{"compound": "La₂Pt₁₅Ag₂", "space_group": "R3̄m", "method": "r2SCAN", "DOS at EF with SOC [per eV per atom]": 0.68}
{"compound": "Hf₅Al₃N", "space_group": "P6₃/mcm", "method": "r2SCAN", "volume-normalised absorption cross-section of a small spherical particle in water over 400–700 nm [μm²/μm³]": 16, "volume-normalised absorption cross-section of a small spherical particle in water over 700–1350 nm [μm²/μm³]": 4.9}